{"formula": "Lu3CuO6", "sg": "No. 2", "xc": "r2SCAN+U", "ρ_calc [g/cm^3]": 9.32, "E_compound − E_competing phases [meV per atom]": 34}
{"formula": "TaV5C4", "sg": "No. 12", "xc": "DFT (r2SCAN)", "ρ_calc [g/cm^3]": 7.43, "E_compound − E_competing phases [meV per atom]": 111, "energy of cohesion [eV/atom]": 6.71, "density of states at the Fermi level [per eV per atom]": 0.51}
{"formula": "BaFeTeO6", "sg": "No. 149", "xc": "r2SCAN+U", "ρ_calc [g/cm^3]": 5.14, "E_compound − E_competing phases [meV per atom]": 13}
{"formula": "rutile NbO2", "xc": "DFT (r2SCAN)", "ρ_calc [g/cm^3]": 5.87, "E_compound − E_competing phases [meV per atom]": 51, "energy of cohesion [eV/atom]": 6.78, "density of states at the Fermi level [per eV per atom]": 0.48, "observed": "density = 5.9 g/cm³ (rutile type); NbO2 (tetragonal, I41/a): cohesive energy = 6.9272 eV per atom (0 K)"}